| Formula | Space group | System | Method | Remark | Cu's acceptor level above the valence-band top [eV] | Defect's deepest level, from the nearer band edge [eV] |
|---|---|---|---|---|---|---|
| PtGe2Te2I4 | #164 | Cu_Ge | a hydrogen-like model (on r²SCAN+rVV10's band mass) | a hydrogen-like estimate | 0.04 | 0.04 |